First-principles data

| Crystal | System | Method | Remark | Result |
|---|---|---|---|---|
| amorphous In-Ga-Zn-O (In:Ga:Zn = 1:2:1) | O atom (bonded to 3 In and 1 Ga; to 2 In and 1 Ga without the defect; 2.94 Å from the defect) at an O vacancy holding one H (charge +1; as H on metal; the missing O was bonded to 1 In and 2 Ga; nearest metals Ga at 1.8 Å, In at 1.9 Å, Ga at 2.2 Å, Ga at 3.6 Å and Ga at 3.7 Å) | r²SCAN | such values missed their lab check; a learned potential made the glass; includes a lasting rearrangement of the glass | ¹⁷O C_Q 3.85 MHz; quadrupolar asymmetry 0.61 |
| low-density a-InGaZnO4 model with ρ = 5.24 g·cm⁻³ | O atom (bonded to 1 In and 2 Zn; 3.53 Å from the defect) at interstitial H (charge +1; as a hydroxyl; nearest metals Zn at 2.7 Å, Zn at 2.7 Å, Zn at 2.7 Å, Zn at 3.5 Å and In at 3.8 Å) | r²SCAN | such values missed their lab check; a learned potential made the glass | ¹⁷O C_Q 5.00 MHz; quadrupolar asymmetry 0.46 |
| amorphous In-Ga-Zn oxide (In:Ga:Zn = 3:1:2) | O atom (bonded to 2 In and 1 Zn; to 2 In and 2 Zn without the defect; 3.04 Å from the defect) at interstitial H (charge -1; as H on metal; nearest metals Zn at 1.7 Å, Ga at 1.8 Å, In at 2.6 Å, Ga at 3.2 Å and Zn at 3.2 Å) | LAK on r2SCAN geometries | such values missed their lab check; a learned potential made the glass; usually not the lowest form at this charge | ¹⁷O C_Q 3.40 MHz |
| amorphous In-Ga-O with In:Ga = 2:1 | O atom (bonded to 3 In and 1 Ga at 1.92 to 2.25 Å), defect-free, quenched sample 2 | HSE06 on r2SCAN geometries | such values missed their lab check; a learned potential made the glass | ¹⁷O C_Q -3.10 MHz |
| amorphous In-Ga-Zn oxide (In:Ga:Zn = 4:1:1) | O atom (bonded to 4 In at 2.16 to 2.26 Å), defect-free, quenched sample 2 | r2SCAN with semicore states | such values missed their lab check; a learned potential made the glass | ¹⁷O C_Q 1.86 MHz |
| amorphous In-Zn-O with In:Zn = 5:1 | O atom (bonded to 4 In; 2.82 Å from the defect) at interstitial H (charge +1; as a hydroxyl; nearest metals In at 2.5 Å, In at 2.6 Å, In at 2.7 Å, In at 2.9 Å and In at 3.0 Å) | LAK on r2SCAN geometries | such values missed their lab check; a learned potential made the glass | ¹⁷O C_Q 3.30 MHz |
| amorphous In-Ga-Zn-O (In:Ga:Zn = 5:1:3) | O atom (bonded to 2 In, 1 Ga and 1 Zn; 3.88 Å from the defect) at interstitial H (charge +1; as a hydroxyl; nearest metals In at 2.6 Å, Zn at 2.6 Å, In at 2.6 Å, In at 2.6 Å and In at 2.7 Å) | LAK on r2SCAN geometries | such values missed their lab check; a learned potential made the glass | ¹⁷O C_Q 1.71 MHz |
| amorphous In-Ga-Zn-O (In:Ga:Zn = 1:1:4) | O atom (bonded to 1 Ga and 2 Zn; 3.94 Å from the defect) at an O vacancy (charge +2; the missing O was bonded to 1 In and 3 Zn; nearest metals Zn at 1.9 Å, Zn at 2.1 Å, In at 2.2 Å, Zn at 2.5 Å and Zn at 3.6 Å) | r²SCAN | such values missed their lab check; a learned potential made the glass | ¹⁷O C_Q 5.03 MHz; quadrupolar asymmetry 0.31 |
| amorphous In-Ga-Zn-O (In:Ga:Zn = 2:1:2) | O atom (bonded to 1 In and 3 Zn; 2.98 Å from the defect) at an O vacancy (charge 0; the missing O was bonded to 1 In, 1 Ga and 1 Zn; nearest metals Ga at 1.6 Å, Zn at 1.6 Å, In at 2.0 Å, In at 3.5 Å and Ga at 3.6 Å) | LAK on r2SCAN geometries | such values missed their lab check; a learned potential made the glass; the sign means little, as η is near 1 | ¹⁷O C_Q -3.39 MHz |
| amorphous In-Ga-O with In:Ga = 1:1 | O atom (bonded to 2 In and 1 Ga; 3.41 Å from the defect) at interstitial H (charge -1; as a hydroxyl; nearest metals Ga at 2.3 Å, In at 2.5 Å, In at 2.8 Å, In at 3.1 Å and In at 3.4 Å) | r²SCAN | such values missed their lab check; a learned potential made the glass; metals trap two of the electrons, and in HSE06 such forms are almost never as stable as charge +1; includes a lasting rearrangement of the glass | ¹⁷O C_Q 4.66 MHz; quadrupolar asymmetry 0.71 |
| amorphous In-Ga oxide (In:Ga = 3:1) | O atom (bonded to 3 In; 2.83 Å from the defect) at interstitial H (charge -1; as H on metal; nearest metals In at 1.9 Å, In at 2.0 Å, Ga at 2.8 Å, Ga at 3.2 Å and In at 3.4 Å) | r²SCAN | such values missed their lab check; a learned potential made the glass; usually not the lowest form at this charge | ¹⁷O C_Q 4.50 MHz; quadrupolar asymmetry 0.29 |
| amorphous In-Ga-Zn oxide (In:Ga:Zn = 3:1:1) | O atom (bonded to 2 In and 1 Zn; 3.11 Å from the defect) at interstitial H (charge -1; as a hydroxyl; nearest metals Ga at 2.4 Å, Zn at 2.7 Å, Ga at 2.8 Å, Zn at 2.8 Å and Zn at 3.0 Å) | r²SCAN | such values missed their lab check; a learned potential made the glass; it may ionize in a larger cell; metals trap two of the electrons, and in HSE06 such forms are almost never as stable as charge +1; includes a lasting rearrangement of the glass | ¹⁷O C_Q 4.79 MHz; quadrupolar asymmetry 0.35 |
| amorphous In-Ga-Zn-O (In:Ga:Zn = 4:2:3) | O atom (bonded to 3 In and 1 Zn; 2.85 Å from the defect) at interstitial H (charge +1; as a hydroxyl; nearest metals Zn at 2.3 Å, Zn at 2.4 Å, In at 2.7 Å, In at 2.8 Å and Ga at 2.9 Å) | r²SCAN | such values missed their lab check; a learned potential made the glass; the structure isn't a minimum in HSE06; includes a lasting rearrangement of the glass | ¹⁷O C_Q -3.29 MHz; quadrupolar asymmetry 0.60 |
| amorphous In-Ga-Zn-O (In:Ga:Zn = 2:1:1) | O atom (bonded to 2 In, 1 Ga and 1 Zn; 3.76 Å from the defect) at interstitial H (charge -1; as H on metal; nearest metals Ga at 1.6 Å, In at 2.1 Å, Ga at 2.9 Å, Ga at 3.3 Å and Ga at 3.7 Å) | LAK on r2SCAN geometries | such values missed their lab check; a learned potential made the glass; usually not the lowest form at this charge; includes a lasting rearrangement of the glass | ¹⁷O C_Q -1.92 MHz |
| amorphous In-Zn-O with In:Zn = 1:5 | O atom (bonded to 1 In and 3 Zn at 1.90 to 2.12 Å), defect-free, quenched sample 2 | r2SCAN with semicore states | such values missed their lab check; a learned potential made the glass; the sign means little, as η is near 1 | ¹⁷O C_Q 2.44 MHz |
| amorphous In-Ga-Zn oxide (In:Ga:Zn = 1:3:2) | O atom (bonded to 1 In and 3 Zn; 2.68 Å from the defect) at an O vacancy holding one H (charge +1; as H on metal; the missing O was bonded to 1 Ga and 3 Zn; nearest metals Ga at 1.7 Å, Zn at 2.1 Å, Zn at 2.1 Å, Zn at 2.3 Å and Ga at 3.0 Å) | HSE06 on r2SCAN geometries | such values missed their lab check; a learned potential made the glass; the sign means little, as η is near 1 | ¹⁷O C_Q -2.54 MHz |
| amorphous In-Ga-Zn-O (In:Ga:Zn = 1:3:6) | O atom (bonded to 1 Ga and 3 Zn; 3.84 Å from the defect) at an O vacancy holding one H (charge +1; as H on metal; the missing O was bonded to 1 In, 1 Ga and 1 Zn; nearest metals Ga at 2.0 Å, Zn at 2.3 Å, In at 2.7 Å, Zn at 3.3 Å and Zn at 3.5 Å) | HSE06 on r2SCAN geometries | such values missed their lab check; a learned potential made the glass; includes a lasting rearrangement of the glass | ¹⁷O C_Q -1.19 MHz |
| amorphous In-Ga-Zn-O (In:Ga:Zn = 1:1:2) | O atom (bonded to 1 In and 3 Zn; 3.53 Å from the defect) at interstitial H (charge +1; as a hydroxyl; nearest metals Zn at 2.5 Å, Zn at 2.6 Å, In at 2.8 Å, Zn at 2.8 Å and Zn at 2.9 Å) | r²SCAN | such values missed their lab check; a learned potential made the glass | ¹⁷O C_Q 4.16 MHz; quadrupolar asymmetry 0.20 |
| amorphous Ga-Zn-O with Ga:Zn = 1:2 | O atom (bonded to 4 Zn at 1.91 to 2.03 Å), defect-free, quenched sample 2 | LAK on r2SCAN geometries | such values missed their lab check; a learned potential made the glass | ¹⁷O C_Q 1.23 MHz |
| amorphous In-Ga-Zn oxide (In:Ga:Zn = 2:1:3) | O atom (bonded to 2 In and 1 Zn; 3.01 Å from the defect) at an O vacancy holding one H (charge -1; as H on metal; the missing O was bonded to 2 In and 1 Zn; nearest metals Zn at 1.8 Å, In at 2.1 Å, In at 2.3 Å, In at 3.3 Å and In at 3.4 Å) | HSE06 on r2SCAN geometries | such values missed their lab check; a learned potential made the glass; metals trap two of the electrons, and in HSE06 such forms are almost never as stable as charge +1; includes a lasting rearrangement of the glass | ¹⁷O C_Q 5.04 MHz |
| amorphous In-Zn oxide (In:Zn = 1:3) | O atom (bonded to 4 Zn; 3.11 Å from the defect) at an O vacancy (charge +2; the missing O was bonded to 2 In and 2 Zn; nearest metals In at 1.6 Å, Zn at 2.8 Å, In at 2.8 Å, Zn at 3.2 Å and Zn at 3.2 Å) | HSE06 on r2SCAN geometries | such values missed their lab check; a learned potential made the glass; includes a lasting rearrangement of the glass | ¹⁷O C_Q 3.31 MHz |
| amorphous Ga2O3 | O atom (bonded to 3 Ga; 3.08 Å from the defect) at an O vacancy (charge 0; the missing O was bonded to 3 Ga; nearest metals Ga at 1.3 Å, Ga at 1.7 Å, Ga at 3.0 Å, Ga at 3.2 Å and Ga at 3.3 Å) | LAK on r2SCAN geometries | such values missed their lab check; a learned potential made the glass; includes a lasting rearrangement of the glass | ¹⁷O C_Q 6.20 MHz |